Relaxed structures from a DFT study of the reaction O-H* + TiCp2Cl2 → O-Ti(C5H5)2Cl* + HCl (first ligand exchange) on hydroxylated anatase TiO2(001), with 4.7 terminal OH per nm²

They can include metastable forms and reference structures, such as a clean host or a free molecule. Learned potentials proposed many of the starting structures, and made any amorphous part.

A molecule (C10Cl2H10Ti), relaxed in r2SCAN+rVV10:
23
C10Cl2H10Ti
Ti -0.068 0.601 0.028
C -1.254 -1.387 -0.55
C -1.857 -0.338 -1.263
C -2.456 0.541 -0.325
C -2.228 0.025 0.96
C -1.456 -1.149 0.835
H -0.719 -2.22 -0.978
H -1.832 -0.195 -2.331
H -2.944 1.473 -0.558
H -2.524 0.486 1.887
H -1.108 -1.767 1.648
C 1.906 -0.012 1.245
C 2.277 1.049 0.382
C 2.151 0.597 -0.942
C 1.662 -0.726 -0.911
C 1.539 -1.11 0.451
H 1.867 0.038 2.321
H 2.548 2.046 0.689
H 2.323 1.183 -1.828
H 1.448 -1.341 -1.771
H 1.208 -2.071 0.811
Cl -0.228 2.221 -1.631
Cl -0.256 2.057 1.83

A slab (C10Cl2H22O78Ti37), relaxed in r2SCAN+rVV10 with the first 63 atoms held:
149
Lattice="11.3252 0 0 0 11.3252 0 0 0 30" pbc="T T F"
H 8.209 0.358 6
H 1.219 0.565 6.51
H 5.074 3.08 6.616
O 7.602 0.597 6.709
H 11.316 2.146 6.725
O 0.296 0.587 6.818
O 3.492 0.589 6.821
H 3.692 1.567 6.768
H 7.426 2.144 6.76
O 11.254 3.138 6.787
O 4.137 3.077 6.883
O 7.269 3.125 6.881
O 0.017 5.879 7.621
O 3.733 5.895 7.627
O 7.56 5.909 7.598
O 11.28 9.149 7.622
O 3.805 9.166 7.598
O 7.571 9.197 7.658
Ti 11.31 4.165 8.206
Ti 3.755 10.856 8.22
Ti 7.536 10.867 8.233
Ti 3.772 4.221 8.28
Ti 7.527 4.213 8.252
Ti 11.322 10.812 8.269
Ti -0.001 7.499 8.414
Ti 3.772 7.538 8.405
Ti 7.549 7.511 8.417
O 5.666 11.151 8.643
O 1.909 3.917 8.657
O 9.411 4.004 8.693
O 9.453 11.131 8.65
O 5.644 4.198 8.778
O 5.663 7.532 8.775
O 9.434 7.519 8.785
O 1.884 7.566 8.78
O 1.871 10.9 8.752
O 3.765 3.738 10.233
O 7.541 3.722 10.218
O 11.323 3.737 10.187
O 7.551 11.246 10.197
O 11.315 11.25 10.237
O 3.781 11.277 10.204
O 3.774 7.502 10.328
O 7.546 7.479 10.333
O 11.324 7.494 10.337
Ti 1.874 3.714 10.639
Ti 9.431 3.734 10.633
Ti 5.655 11.305 10.639
Ti 9.438 11.298 10.65
Ti 5.659 3.75 10.664
Ti 1.887 7.501 10.727
Ti 5.658 7.518 10.728
Ti 9.437 7.509 10.728
Ti 1.89 11.271 10.658
O 1.876 1.839 11.058
O 5.665 1.846 11.059
O 9.434 1.844 11.06
O 1.883 5.615 11.093
O 5.657 5.631 11.125
O 9.435 5.617 11.103
O 1.894 9.389 11.119
O 5.66 9.404 11.093
O 9.427 9.398 11.096
O 5.646 11.287 12.606
O 9.439 11.294 12.635
O 1.873 3.722 12.672
O 5.665 3.723 12.693
O 9.429 3.725 12.68
O 1.884 7.509 12.676
O 5.659 7.518 12.698
O 9.427 7.509 12.686
O 1.879 11.293 12.655
Ti 1.88 9.412 13.039
Ti 5.656 9.41 13.03
Ti 9.426 9.414 13.028
Ti 5.656 1.831 13.08
Ti 1.88 1.86 13.106
Ti 9.43 1.865 13.094
Ti 1.878 5.609 13.101
Ti 5.67 5.59 13.124
Ti 9.433 5.602 13.127
O 3.767 9.412 13.435
O 7.542 9.411 13.425
O 11.318 9.382 13.427
O 3.764 1.842 13.529
O 7.55 1.815 13.507
O 11.314 1.82 13.545
O 3.777 5.621 13.53
O 11.323 5.599 13.545
O 7.541 5.618 13.574
O 5.667 1.446 14.979
O 1.896 5.991 15.011
O 1.877 9.427 14.993
O 9.43 9.426 14.976
O 5.654 9.471 14.981
O 1.885 1.694 15.084
O 9.409 1.68 15.081
O 5.634 5.793 15.111
O 9.45 5.879 15.065
Ti 7.541 9.402 15.349
Ti 11.312 9.399 15.343
Ti 3.768 9.431 15.351
Ti 3.788 1.415 15.5
Ti 7.545 1.382 15.48
Ti 11.32 1.427 15.519
Ti 0.006 6.083 15.52
Ti 3.776 6.1 15.479
Ti 7.558 6.058 15.56
O 3.795 7.779 16.112
O 7.524 7.776 16.131
O 11.313 7.79 16.15
O 7.577 11.049 16.144
O 11.31 11.082 16.112
O 3.728 11.067 16.16
O 4.057 2.474 16.918
O 7.203 2.511 16.892
O 0.179 5.017 16.918
O 3.501 4.977 16.924
O 11.282 2.47 17.012
H 3.894 3.463 16.961
H 0.048 4.029 17.009
O 7.619 5.055 16.997
H 7.565 4.064 17.053
H 6.266 2.511 17.157
H 2.602 5.025 17.288
H 10.957 2.079 17.865
H 1.157 10.951 18.183
H 2.098 3.001 18.352
H 3.501 0.79 18.677
C 1.691 10.921 19.12
C 2.918 0.223 19.386
C 2.001 3.177 19.412
Cl 10.479 1.213 19.642
H 11.232 3.905 19.622
C 0.845 3.645 20.084
H 4.009 2.619 20.188
C 1.242 10.301 20.315
C 3.003 2.951 20.386
H 0.302 9.789 20.447
Ti 1.286 1.344 20.714
C 3.228 0.007 20.757
H 4.104 0.364 21.277
C 2.207 10.529 21.31
C 1.109 3.647 21.46
C 2.444 3.206 21.653
H 0.406 3.883 22.241
H 2.143 10.212 22.337
H 2.931 3.072 22.606
Cl 0.46 1.043 22.849

A slab (C10Cl2H22O78Ti37), relaxed in r2SCAN+rVV10 with the first 63 atoms held:
149
Lattice="11.3252 0 0 0 11.3252 0 0 0 30" pbc="T T F"
H 8.209 0.358 6
H 1.219 0.565 6.51
H 5.074 3.08 6.616
O 7.602 0.597 6.709
H 11.316 2.146 6.725
O 0.296 0.587 6.818
O 3.492 0.589 6.821
H 3.692 1.567 6.768
H 7.426 2.144 6.76
O 11.254 3.138 6.787
O 4.137 3.077 6.883
O 7.269 3.125 6.881
O 0.017 5.879 7.621
O 3.733 5.895 7.627
O 7.56 5.909 7.598
O 11.28 9.149 7.622
O 3.805 9.166 7.598
O 7.571 9.197 7.658
Ti 11.31 4.165 8.206
Ti 3.755 10.856 8.22
Ti 7.536 10.867 8.233
Ti 3.772 4.221 8.28
Ti 7.527 4.213 8.252
Ti 11.322 10.812 8.269
Ti -0.001 7.499 8.414
Ti 3.772 7.538 8.405
Ti 7.549 7.511 8.417
O 5.666 11.151 8.643
O 1.909 3.917 8.657
O 9.411 4.004 8.693
O 9.453 11.131 8.65
O 5.644 4.198 8.778
O 5.663 7.532 8.775
O 9.434 7.519 8.785
O 1.884 7.566 8.78
O 1.871 10.9 8.752
O 3.765 3.738 10.233
O 7.541 3.722 10.218
O 11.323 3.737 10.187
O 7.551 11.246 10.197
O 11.315 11.25 10.237
O 3.781 11.277 10.204
O 3.774 7.502 10.328
O 7.546 7.479 10.333
O 11.324 7.494 10.337
Ti 1.874 3.714 10.639
Ti 9.431 3.734 10.633
Ti 5.655 11.305 10.639
Ti 9.438 11.298 10.65
Ti 5.659 3.75 10.664
Ti 1.887 7.501 10.727
Ti 5.658 7.518 10.728
Ti 9.437 7.509 10.728
Ti 1.89 11.271 10.658
O 1.876 1.839 11.058
O 5.665 1.846 11.059
O 9.434 1.844 11.06
O 1.883 5.615 11.093
O 5.657 5.631 11.125
O 9.435 5.617 11.103
O 1.894 9.389 11.119
O 5.66 9.404 11.093
O 9.427 9.398 11.096
O 5.649 11.286 12.606
O 9.438 11.296 12.636
O 1.875 3.722 12.673
O 5.671 3.724 12.694
O 9.426 3.725 12.679
O 1.885 7.511 12.673
O 5.659 7.517 12.699
O 9.428 7.51 12.687
O 1.885 11.293 12.654
Ti 1.89 9.412 13.037
Ti 5.657 9.409 13.03
Ti 9.424 9.415 13.026
Ti 5.658 1.829 13.083
Ti 1.888 1.857 13.109
Ti 9.433 1.865 13.099
Ti 1.88 5.607 13.096
Ti 5.668 5.588 13.126
Ti 9.431 5.6 13.126
O 3.771 9.414 13.437
O 7.542 9.411 13.425
O 11.32 9.393 13.417
O 3.771 1.85 13.531
O 7.552 1.819 13.514
O 3.777 5.617 13.533
O 11.322 5.597 13.54
O 11.316 1.829 13.551
O 7.54 5.62 13.578
O 5.671 1.419 14.979
O 1.891 6.014 14.997
O 1.878 9.416 14.992
O 9.432 9.423 14.974
O 5.658 9.459 14.983
O 1.891 1.66 15.074
O 9.412 1.68 15.088
O 5.632 5.783 15.119
O 9.453 5.869 15.068
Ti 7.539 9.396 15.35
Ti 11.315 9.409 15.324
Ti 3.772 9.421 15.359
Ti 0 1.43 15.523
Ti 3.791 1.402 15.51
Ti 7.544 1.377 15.484
Ti 0.007 6.086 15.508
Ti 3.771 6.087 15.486
Ti 7.557 6.049 15.564
O 3.796 7.767 16.12
O 7.533 7.768 16.131
O 11.309 7.795 16.141
O 11.31 11.08 16.114
O 3.732 11.045 16.168
O 7.593 11.04 16.151
O 4.048 2.47 16.905
O 7.193 2.499 16.895
O 0.215 5.04 16.921
O 3.418 4.958 16.907
O 0.007 2.485 17.005
H 3.843 3.448 16.973
H 0.084 4.053 17.036
O 7.623 5.046 16.999
H 7.563 4.056 17.062
H 6.258 2.496 17.171
H 2.48 4.951 17.165
H 9.551 10.126 17.828
H 11.159 2.068 17.886
H 1.282 8.969 17.873
H 1.856 0.23 18.312
H 10.726 7.798 18.504
C 1.57 9.415 18.811
C 9.529 9.646 18.795
C 1.894 10.763 19.042
C 10.164 8.442 19.16
Cl 10.789 1.153 19.67
C 8.867 10.157 19.945
C 1.713 8.713 20.04
H 8.319 11.083 19.992
H 1.545 7.658 20.188
Ti 11.246 10.227 20.322
C 2.224 10.907 20.408
C 9.957 8.246 20.545
H 2.448 0.509 20.911
C 9.12 9.288 21.013
C 2.139 9.635 21.014
H 10.34 7.428 21.137
H 8.795 9.425 22.03
H 2.303 9.423 22.057
Cl 11.182 10.711 22.581

A slab (C10Cl2H22O78Ti37), relaxed in r2SCAN+rVV10 with the first 63 atoms held:
149
Lattice="11.3252 0 0 0 11.3252 0 0 0 30" pbc="T T F"
H 8.209 0.358 6
H 1.219 0.565 6.51
H 5.074 3.08 6.616
O 7.602 0.597 6.709
H 11.316 2.146 6.725
O 0.296 0.587 6.818
O 3.492 0.589 6.821
H 3.692 1.567 6.768
H 7.426 2.144 6.76
O 11.254 3.138 6.787
O 4.137 3.077 6.883
O 7.269 3.125 6.881
O 0.017 5.879 7.621
O 3.733 5.895 7.627
O 7.56 5.909 7.598
O 11.28 9.149 7.622
O 3.805 9.166 7.598
O 7.571 9.197 7.658
Ti 11.31 4.165 8.206
Ti 3.755 10.856 8.22
Ti 7.536 10.867 8.233
Ti 3.772 4.221 8.28
Ti 7.527 4.213 8.252
Ti 11.322 10.812 8.269
Ti -0.001 7.499 8.414
Ti 3.772 7.538 8.405
Ti 7.549 7.511 8.417
O 5.666 11.151 8.643
O 1.909 3.917 8.657
O 9.411 4.004 8.693
O 9.453 11.131 8.65
O 5.644 4.198 8.778
O 5.663 7.532 8.775
O 9.434 7.519 8.785
O 1.884 7.566 8.78
O 1.871 10.9 8.752
O 3.765 3.738 10.233
O 7.541 3.722 10.218
O 11.323 3.737 10.187
O 7.551 11.246 10.197
O 11.315 11.25 10.237
O 3.781 11.277 10.204
O 3.774 7.502 10.328
O 7.546 7.479 10.333
O 11.324 7.494 10.337
Ti 1.874 3.714 10.639
Ti 9.431 3.734 10.633
Ti 5.655 11.305 10.639
Ti 9.438 11.298 10.65
Ti 5.659 3.75 10.664
Ti 1.887 7.501 10.727
Ti 5.658 7.518 10.728
Ti 9.437 7.509 10.728
Ti 1.89 11.271 10.658
O 1.876 1.839 11.058
O 5.665 1.846 11.059
O 9.434 1.844 11.06
O 1.883 5.615 11.093
O 5.657 5.631 11.125
O 9.435 5.617 11.103
O 1.894 9.389 11.119
O 5.66 9.404 11.093
O 9.427 9.398 11.096
O 5.659 11.295 12.625
O 9.422 11.285 12.625
O 1.883 3.722 12.673
O 5.659 3.726 12.692
O 9.426 3.723 12.681
O 1.882 7.514 12.665
O 5.65 7.516 12.697
O 9.437 7.503 12.691
O 1.889 11.292 12.654
Ti 1.883 9.414 13.04
Ti 5.654 9.416 13.031
Ti 9.429 9.407 13.03
Ti 5.663 1.845 13.103
Ti 9.424 1.85 13.082
Ti 1.886 1.86 13.099
Ti 1.881 5.615 13.09
Ti 5.658 5.596 13.126
Ti 9.436 5.591 13.128
O 3.769 9.417 13.435
O 7.543 9.385 13.424
O 11.319 9.397 13.43
O 3.768 1.822 13.549
O 7.547 1.822 13.513
O 11.32 1.804 13.511
O 3.771 5.616 13.531
O 11.324 5.591 13.542
O 7.539 5.619 13.582
O 9.431 1.584 15.024
O 1.892 6.091 14.971
O 1.881 9.408 14.994
O 9.427 9.429 14.978
O 5.658 9.459 14.978
O 5.684 1.602 15.051
O 1.856 1.709 15.083
O 5.619 5.798 15.115
O 9.459 5.825 15.085
Ti 7.541 9.375 15.343
Ti 11.316 9.403 15.347
Ti 3.771 9.443 15.357
Ti 0.002 1.412 15.477
Ti 3.785 1.445 15.526
Ti 7.56 1.371 15.5
Ti 0.015 6.092 15.509
Ti 3.76 6.124 15.485
Ti 7.549 6.026 15.553
O 7.532 7.747 16.123
O 3.814 7.796 16.133
O 7.549 11.04 16.124
O 0 11.072 16.109
O 11.288 7.783 16.15
O 3.743 11.075 16.158
O 3.819 2.522 16.914
O 11.078 2.531 16.938
H 3.674 3.513 16.945
O 0.357 5.02 16.897
O 3.327 5.024 16.908
O 7.688 2.407 17.015
H 0.133 4.045 16.963
H 7.628 3.983 17.037
O 7.574 4.977 16.96
H 2.36 5.028 17.07
H 10.18 2.497 17.303
H 7.208 2.01 17.789
H 5.538 3.898 18.316
H 3.444 0.288 18.669
H 2.321 2.67 18.997
Cl 6.124 0.936 19.141
C 5.475 4.013 19.385
C 3.185 0.731 19.617
H 3.377 4.65 19.677
C 2.616 2.006 19.793
H 7.518 3.446 20.079
C 4.331 4.391 20.105
C 6.522 3.784 20.316
Ti 4.804 2.136 20.716
C 3.433 0.181 20.892
H 3.933 10.573 21.095
C 2.48 2.235 21.189
C 4.653 4.363 21.487
H 2.064 3.117 21.649
C 6.021 4.025 21.603
C 2.977 1.104 21.863
H 3.989 4.597 22.304
H 6.562 3.904 22.526
Cl 5.887 1.235 22.561
H 3.055 0.984 22.93

A slab (C10Cl2H22O78Ti37), relaxed in r2SCAN+rVV10 with the first 63 atoms held:
149
Lattice="11.3252 0 0 0 11.3252 0 0 0 30" pbc="T T F"
H 8.209 0.358 6
H 1.219 0.565 6.51
H 5.074 3.08 6.616
O 7.602 0.597 6.709
H 11.316 2.146 6.725
O 0.296 0.587 6.818
O 3.492 0.589 6.821
H 3.692 1.567 6.768
H 7.426 2.144 6.76
O 11.254 3.138 6.788
O 4.137 3.077 6.883
O 7.269 3.125 6.881
O 0.017 5.879 7.621
O 3.733 5.895 7.627
O 7.56 5.909 7.598
O 11.28 9.149 7.622
O 3.805 9.166 7.598
O 7.571 9.197 7.658
Ti 11.31 4.165 8.206
Ti 3.755 10.856 8.22
Ti 7.536 10.867 8.233
Ti 3.772 4.221 8.28
Ti 7.527 4.213 8.252
Ti 11.322 10.812 8.269
Ti -0.001 7.499 8.414
Ti 3.772 7.538 8.405
Ti 7.549 7.511 8.417
O 9.453 11.131 8.65
O 5.666 11.151 8.643
O 1.91 3.917 8.657
O 9.411 4.004 8.693
O 5.644 4.198 8.778
O 5.663 7.532 8.775
O 9.434 7.519 8.785
O 1.884 7.566 8.78
O 1.871 10.9 8.752
O 3.765 3.738 10.233
O 7.541 3.722 10.218
O 11.323 3.737 10.187
O 7.551 11.246 10.197
O 11.315 11.25 10.237
O 3.781 11.277 10.204
O 3.774 7.502 10.328
O 7.546 7.479 10.333
O 11.324 7.494 10.337
Ti 1.874 3.714 10.639
Ti 9.431 3.734 10.633
Ti 5.655 11.305 10.639
Ti 9.438 11.298 10.65
Ti 5.659 3.75 10.664
Ti 1.887 7.501 10.727
Ti 5.658 7.518 10.728
Ti 9.437 7.51 10.728
Ti 1.89 11.271 10.658
O 1.876 1.839 11.058
O 5.665 1.846 11.06
O 9.434 1.844 11.06
O 1.883 5.615 11.093
O 5.657 5.632 11.125
O 9.435 5.617 11.103
O 1.894 9.389 11.119
O 5.66 9.404 11.093
O 9.427 9.398 11.096
O 5.652 11.294 12.624
O 9.439 11.288 12.629
O 1.881 3.722 12.672
O 5.66 3.727 12.692
O 9.428 3.724 12.682
O 1.883 7.511 12.671
O 5.654 7.519 12.696
O 9.435 7.505 12.688
O 1.888 11.29 12.653
Ti 1.885 9.412 13.038
Ti 5.655 9.417 13.028
Ti 9.436 9.409 13.027
Ti 5.653 1.846 13.098
Ti 1.886 1.857 13.105
Ti 9.441 1.853 13.092
Ti 1.878 5.609 13.095
Ti 5.659 5.598 13.122
Ti 9.432 5.593 13.126
O 3.77 9.408 13.435
O 7.546 9.395 13.419
O 11.323 9.385 13.43
O 0 1.819 13.531
O 3.768 1.832 13.548
O 7.55 1.819 13.509
O 3.771 5.615 13.529
O 11.32 5.591 13.545
O 7.537 5.619 13.575
O 5.675 1.587 15.039
O 9.438 1.598 15.041
O 1.891 6.039 14.992
O 1.883 9.427 14.996
O 9.433 9.424 14.976
O 5.662 9.464 14.979
O 1.87 1.675 15.079
O 5.623 5.821 15.102
O 9.446 5.856 15.076
Ti 7.546 9.389 15.335
Ti 11.32 9.395 15.348
Ti 3.772 9.432 15.355
Ti 0 1.405 15.515
Ti 3.774 1.43 15.539
Ti 7.549 1.382 15.474
Ti 0.006 6.081 15.512
Ti 3.764 6.109 15.483
Ti 7.547 6.055 15.548
O 3.802 7.787 16.127
O 7.533 7.772 16.134
O 7.582 11.051 16.125
O 11.307 11.067 16.126
O 11.3 7.783 16.152
O 3.765 11.064 16.161
O 7.55 2.462 16.948
O 0.247 5.006 16.899
O 3.423 4.985 16.907
O 3.864 2.453 16.977
O 11.233 2.468 17.014
H 3.769 3.448 17
H 0.088 4.024 17.004
H 7.521 4.015 16.97
O 7.542 5.016 16.963
H 2.484 4.993 17.167
H 8.079 2.188 17.733
H 10.705 2.191 17.781
H 5.804 0.613 18
H 8.055 10.602 18.615
C 6.019 0.111 18.931
H 5.002 2.862 19.062
H 7.407 4.026 19.208
C 7.196 10.715 19.253
Cl 9.119 1.697 19.466
C 5.153 0.037 20.044
C 5.578 3.023 19.962
C 6.844 3.632 20.038
H 4.163 0.46 20.091
C 7.079 10.248 20.57
Ti 7.054 1.323 20.693
H 7.835 9.72 21.125
C 5.817 10.661 21.071
C 5.203 2.65 21.284
C 7.268 3.614 21.386
H 4.277 2.184 21.578
H 8.227 3.942 21.754
H 5.443 10.478 22.067
C 6.24 3.034 22.157
Cl 8.141 0.798 22.665
H 6.27 2.855 23.219

A slab (C10ClH21O78Ti37), relaxed in r2SCAN+rVV10 with the first 63 atoms held:
147
Lattice="11.3252 0 0 0 11.3252 0 0 0 30" pbc="T T F"
H 8.209 0.358 6
H 1.219 0.565 6.51
H 5.074 3.08 6.616
O 7.602 0.597 6.709
H 11.316 2.146 6.725
O 0.296 0.587 6.818
O 3.492 0.589 6.821
H 3.692 1.567 6.768
H 7.426 2.144 6.76
O 11.254 3.138 6.787
O 4.137 3.077 6.883
O 7.269 3.125 6.881
O 0.017 5.879 7.621
O 3.733 5.895 7.627
O 7.56 5.909 7.598
O 11.28 9.149 7.622
O 3.805 9.166 7.598
O 7.571 9.197 7.658
Ti 11.31 4.165 8.206
Ti 3.755 10.856 8.22
Ti 7.536 10.867 8.233
Ti 3.772 4.221 8.28
Ti 7.527 4.213 8.252
Ti 11.322 10.812 8.269
Ti -0.001 7.499 8.414
Ti 3.772 7.538 8.405
Ti 7.549 7.511 8.417
O 5.666 11.151 8.643
O 1.909 3.917 8.657
O 9.411 4.004 8.693
O 9.453 11.131 8.65
O 5.644 4.198 8.778
O 5.663 7.532 8.775
O 9.434 7.519 8.785
O 1.884 7.566 8.78
O 1.871 10.9 8.752
O 3.765 3.738 10.233
O 7.541 3.722 10.218
O 11.323 3.737 10.187
O 7.551 11.246 10.197
O 11.315 11.25 10.237
O 3.781 11.277 10.204
O 3.774 7.502 10.328
O 7.546 7.479 10.333
O 11.324 7.494 10.337
Ti 1.874 3.714 10.639
Ti 9.431 3.734 10.633
Ti 5.655 11.305 10.639
Ti 9.438 11.298 10.65
Ti 5.659 3.75 10.664
Ti 1.887 7.501 10.727
Ti 5.658 7.518 10.728
Ti 9.437 7.509 10.728
Ti 1.89 11.271 10.658
O 1.876 1.839 11.058
O 5.665 1.846 11.059
O 9.434 1.844 11.06
O 1.883 5.615 11.093
O 5.657 5.631 11.125
O 9.435 5.617 11.103
O 1.894 9.389 11.119
O 5.66 9.404 11.093
O 9.427 9.398 11.096
O 5.648 11.285 12.596
O 9.462 11.3 12.648
O 1.863 3.719 12.674
O 5.668 3.719 12.695
O 9.436 3.727 12.68
O 1.9 7.505 12.681
O 5.655 7.521 12.697
O 9.402 7.513 12.675
O 1.867 11.293 12.657
Ti 1.879 9.409 13.039
Ti 5.657 9.41 13.028
Ti 9.425 9.419 13.026
Ti 5.662 1.826 13.072
Ti 1.864 1.852 13.12
Ti 9.468 1.876 13.112
Ti 1.881 5.599 13.101
Ti 5.654 5.589 13.12
Ti 9.411 5.61 13.115
O 3.769 9.424 13.434
O 7.54 9.435 13.424
O 11.318 9.351 13.418
O 7.574 1.813 13.516
O 3.768 1.851 13.523
O 3.769 5.608 13.536
O 11.314 5.619 13.529
O 11.319 1.836 13.584
O 7.526 5.61 13.559
O 5.677 1.356 14.94
O 1.888 5.928 15.029
O 9.421 5.945 15.03
O 1.876 9.428 14.994
O 9.427 9.375 14.969
O 5.658 9.463 14.984
O 1.899 1.646 15.094
O 5.628 5.824 15.096
O 9.427 1.764 15.151
Ti 3.772 9.423 15.347
Ti 11.311 9.358 15.333
Ti 7.544 9.415 15.351
Ti 3.804 1.398 15.472
Ti 7.551 1.394 15.457
Ti 3.76 6.084 15.502
Ti 7.538 6.086 15.539
Ti 11.31 6.05 15.48
Ti 0.005 1.427 15.624
O 3.771 7.766 16.113
O 7.51 7.794 16.148
O 11.257 11.035 16.093
O -0.001 7.752 16.154
O 3.746 11.049 16.16
O 7.63 11.061 16.152
O 4.159 2.504 16.83
O 7.078 2.541 16.822
O 0.009 4.875 16.784
H 3.955 3.489 16.912
H 6.112 2.535 16.997
H 0.137 3.919 16.981
H 7.425 4.07 16.977
O 3.615 4.975 16.962
O 7.596 5.053 16.959
O 0.173 2.238 17.212
H 1.81 11.319 17.486
H 2.855 4.978 17.571
H 9.391 3.893 18.021
H 8.849 1.256 18.231
C 1.706 0.242 18.526
H 3.354 1.677 18.84
C 9.54 3.274 18.89
C 9.264 1.889 19
Ti 0.315 2.102 19.148
H 11.2 10.441 19.112
C 2.528 1.117 19.246
Cl 1.663 4.031 19.402
C 0.674 11.116 19.382
C 10.103 3.701 20.102
C 9.643 1.47 20.286
H 10.458 4.695 20.313
C 2.033 1.189 20.574
C 0.914 0.347 20.667
H 9.537 0.47 20.674
C 10.199 2.583 20.965
H 2.43 1.81 21.361
H 0.327 0.178 21.554
H 10.606 2.585 21.965

A slab (C10ClH21O78Ti37), relaxed in r2SCAN+rVV10 with the first 63 atoms held:
147
Lattice="11.3252 0 0 0 11.3252 0 0 0 30" pbc="T T F"
H 8.209 0.358 6
H 1.219 0.565 6.51
H 5.074 3.08 6.616
O 7.602 0.597 6.709
H 11.316 2.146 6.725
O 0.296 0.587 6.818
O 3.492 0.589 6.821
H 3.692 1.567 6.768
H 7.426 2.144 6.76
O 11.254 3.138 6.787
O 4.137 3.077 6.883
O 7.269 3.125 6.881
O 0.017 5.879 7.621
O 3.733 5.895 7.627
O 7.56 5.909 7.598
O 11.28 9.149 7.622
O 3.805 9.166 7.598
O 7.571 9.197 7.658
Ti 11.31 4.165 8.206
Ti 3.755 10.856 8.22
Ti 7.536 10.867 8.233
Ti 3.772 4.221 8.28
Ti 7.527 4.213 8.252
Ti 11.322 10.812 8.269
Ti -0.001 7.499 8.414
Ti 3.772 7.538 8.405
Ti 7.549 7.511 8.417
O 5.666 11.151 8.643
O 1.909 3.917 8.657
O 9.411 4.004 8.693
O 9.453 11.131 8.65
O 5.644 4.198 8.778
O 5.663 7.532 8.775
O 9.434 7.519 8.785
O 1.884 7.566 8.78
O 1.871 10.9 8.752
O 3.765 3.738 10.233
O 7.541 3.722 10.218
O 11.323 3.737 10.187
O 7.551 11.246 10.197
O 11.315 11.25 10.237
O 3.781 11.277 10.204
O 3.774 7.502 10.328
O 7.546 7.479 10.333
O 11.324 7.494 10.337
Ti 1.874 3.714 10.639
Ti 9.431 3.734 10.633
Ti 5.655 11.305 10.639
Ti 9.438 11.298 10.65
Ti 5.659 3.75 10.664
Ti 1.887 7.501 10.727
Ti 5.658 7.518 10.728
Ti 9.437 7.509 10.728
Ti 1.89 11.271 10.658
O 1.876 1.839 11.058
O 5.665 1.846 11.059
O 9.434 1.844 11.06
O 1.883 5.615 11.093
O 5.657 5.631 11.125
O 9.435 5.617 11.103
O 1.894 9.389 11.119
O 5.66 9.404 11.093
O 9.427 9.398 11.096
O 5.625 11.294 12.614
O 9.446 11.288 12.62
O 1.884 3.73 12.674
O 5.663 3.728 12.691
O 9.418 3.727 12.683
O 1.875 7.512 12.662
O 5.684 7.516 12.706
O 9.414 7.506 12.695
O 1.886 11.289 12.655
Ti 1.883 9.413 13.037
Ti 5.652 9.415 13.028
Ti 9.427 9.408 13.028
Ti 5.636 1.836 13.098
Ti 9.431 1.846 13.086
Ti 1.878 1.86 13.099
Ti 1.885 5.615 13.088
Ti 5.691 5.586 13.129
Ti 9.414 5.587 13.134
O 3.766 9.4 13.431
O 11.317 9.403 13.429
O 7.543 9.475 13.417
O 3.752 1.848 13.538
O 7.54 1.827 13.512
O 11.319 1.836 13.515
O 3.796 5.633 13.534
O 11.316 5.598 13.541
O 7.543 5.616 13.602
O 5.647 1.509 15.008
O 9.439 1.525 15.008
O 1.9 6.088 14.961
O 1.881 9.364 14.993
O 9.426 9.401 14.983
O 5.654 9.466 14.971
O 1.854 1.655 15.07
O 9.446 5.816 15.114
O 5.65 5.717 15.176
Ti 11.319 9.39 15.344
Ti 7.537 9.456 15.334
Ti 3.769 9.406 15.355
Ti 3.764 1.398 15.522
Ti 7.537 1.425 15.467
Ti 11.311 1.391 15.488
Ti 0.024 6.076 15.487
Ti 3.775 6.086 15.471
Ti 7.554 6.052 15.637
O 3.853 7.755 16.142
O 7.488 7.777 16.087
O 11.291 7.762 16.149
O 11.323 11.044 16.12
O 3.728 11.025 16.158
O 7.555 11.058 16.165
O 7.561 2.623 16.748
O 3.832 2.453 16.924
O 11.159 2.515 16.932
H 0.179 4.009 16.927
O 0.373 4.996 16.868
O 3.316 4.962 16.862
H 3.662 3.437 16.962
H 7.678 3.576 16.969
H 2.352 4.967 17.041
O 7.707 5.25 17.232
H 10.406 2.508 17.549
H 9.365 7.475 17.492
H 5.649 3.507 18.092
H 5.051 6.131 18.26
C 9.253 7.236 18.534
C 5.797 4.145 18.949
H 10.91 5.817 18.874
C 5.489 5.525 19.037
H 7.409 8.352 19.094
Ti 7.871 5.371 19.165
C 10.076 6.374 19.269
Cl 9.245 3.455 19.383
C 8.212 7.688 19.377
C 6.38 3.754 20.165
C 5.872 5.977 20.31
H 6.759 2.773 20.392
C 9.571 6.312 20.593
H 5.748 6.982 20.68
C 8.446 7.148 20.67
C 6.459 4.889 21.005
H 9.967 5.702 21.39
H 7.851 7.322 21.55
H 6.874 4.915 22.001
